Within r2SCAN, FeNiSn4 (P4/mcc) is found to have a resistivity times mean free path along worst axis of 18.5 ×10⁻¹⁶ Ω m² and a spin polarisation of current of 67 %.
Within r2SCAN+rVV10, La4Sb2AsN2 (C2/m) is found to have an absorption of a small sphere in water (400 to 700 nm) of 7.5 μm²/μm³ and an absorption of a small sphere in water (700 to 1350 nm) of 5.5 μm²/μm³.